First-principles data

crystal, case, theory, Y-Cl distance (center to ligand) [Å], Y-O distance [Å], Cl-Y-Cl angle [degrees], smallest Cl-Y-O angle [degrees], largest Cl-Y-O angle [degrees]
gaseous YCl2(OiPr), name: dichloro(isopropoxo)yttrium, ωB97X-D3(BJ), 2.465, 1.979, 123, 118, 119